Simulation summary

Compound, Case, Functional, Remark, Result
clean (110) surface of tungsten, "reaction [C5H7O2]* + Mo(NtBu)2(NMe2)2 → NMe2* + [C5H7O2]Mo(NtBu)2(NMe2)* (Mo(NtBu)2(NMe2)2 = bis(tert-butylimido)bis(dimethylamido)molybdenum) at a full inhibitor layer of acetylacetone (enol) (bound by Hacac → C5H7O2* + ½ H2; 2.7 per nm²), less one molecule per cell,, slab cell with a surface area of 1.48 nm²", r2SCAN+rVV10, "not checked against measurements; from a constrained structure, not a true saddle", transition-state energy (relative to the separated reactants) 1.42 eV; activation barrier (from the adsorbed state) 2.29 eV
clean (0001) surface of ruthenium, "reaction [C6H13S]* + HfCp(NMe2)3 → NMe2* + [C6H13S]Hf(C5H5)(NMe2)2 (HfCp(NMe2)3 = (cyclopentadienyl)tris(dimethylamido)hafnium) at a full inhibitor layer of hexanethiol (bound by HexSH → C6H13S* + ½ H2; 5.7 per nm²), slab cell with a surface area of 1.57 nm²", rev-vdW-DF2//r2SCAN+rVV10, "not checked against measurements; from a constrained structure, not a true saddle", transition-state energy (relative to the separated reactants) 9.55 eV; activation barrier (from the adsorbed state) 9.96 eV
"SiBCN (amorphous, 8 at% H, model formula Si28B24N54C8H10)", "reaction B-N + H2 → B-H + H-N of one molecule with one B-N bond, at one 1.44 Å bond picked for a low product, with the attacked B bonded to 2 N and 1 C, and the leaving N to 1 H and 2 B at angles of 104° and 114° to the bond", r2SCAN on r2SCAN+rVV10 geometries, "barely checked against measurements; the glass is a bond-switching model; this glass's gap and easiest reactions may be those of defects; probably about 0.2 eV too low, to judge by coupled cluster on molecules; a higher saddle may lie on the way", transition-state energy (relative to the free gas and the empty glass) 1.60 eV; activation barrier (from the molecule's lowest state beside the bond) 1.43 eV
amorphous SiO2 with 4.1 OH per nm², "reaction [C2H3O2]* + Ta(NMe2)5 → NMe2* + [C2H3O2]Ta(NMe2)4 (Ta(NMe2)5 = pentakis(dimethylamido)tantalum) at a full inhibitor layer of acetic acid (bound by AcOH + OH* → C2H3O2* + H2O; 3.4 per nm²), 1.45 nm² cell", HSE06-D3(BJ)//r2SCAN+rVV10, "not checked against measurements; from a constrained structure, not a true saddle; one patch of a glass that a learned potential made; the slab has a lower form", transition-state energy (relative to the separated reactants) 1.59 eV; activation barrier (from the adsorbed state) 2.29 eV
clean (110) surface of molybdenum, "reaction Mo(CO)6 → Mo(CO)5* + CO* at a full inhibitor layer of acetylacetone (enol) (bound by Hacac → C5H7O2* + ½ H2; 3.3 per nm²), slab cell with a surface area of 1.54 nm²", r2SCAN+rVV10, "not checked against measurements; from a constrained structure, not a true saddle", "transition-state energy (relative to the separated reactants) 0.92 eV; activation barrier (from the adsorbed state) 1.38 eV; shift of the transition-state energy by the inhibitor (inhibited less uninhibited surface, each at its best site) 6.23 eV"
Cu2O(100) with 5.6 bridging OH per nm² (a model of copper's native oxide), "reaction HfCl4 → HfCl3* + Cl* at a full inhibitor layer of 3-hexyne (bound by hexyne + H* → C6H11*; 2.8 per nm²), less one molecule per cell,, 1.43 nm² cell", HSE06-D3(BJ)//r2SCAN+rVV10, "not checked against measurements; from a constrained structure, not a true saddle", "transition-state energy (relative to the separated reactants) -1.30 eV; activation barrier (from the adsorbed state) -0.10 eV; shift of the transition-state energy by the inhibitor (inhibited less uninhibited surface, each at its best site) -0.02 eV"
amorphous Ta2O5 with 4.7 OH/nm², "reaction O-H* + Hf(NMe2)4 → O-Hf(NMe2)3* + HNMe2 (Hf(NMe2)4 = tetrakis(dimethylamido)hafnium) at a full inhibitor layer of bis(dimethylamino)dimethylsilane (bound by SiMe2(NMe2)2 + H* → SiC4H12N* + C2H7N; 3.1 per nm²), less one molecule per cell,, slab cell with a surface area of 1.27 nm²", ωB97M-V//r2SCAN+rVV10, "not checked against measurements; from a constrained structure, not a true saddle; one patch of a glass that a learned potential made; the slab has a lower form", transition-state energy (relative to the separated reactants) -0.88 eV; activation barrier (from the adsorbed state) 0.16 eV
clean (111) surface of platinum, "reaction Hf(MeCp)2Me2 → C14H19Hf* + H* (by C-H scission; Hf(MeCp)2Me2 = dimethylbis(methylcyclopentadienyl)hafnium), slab cell with a surface area of 1.07 nm²", r2SCAN+rVV10, this method missed its lab check on barriers; a lower path may exist; its electronic state is in doubt, transition-state energy (relative to the separated reactants) -1.99 eV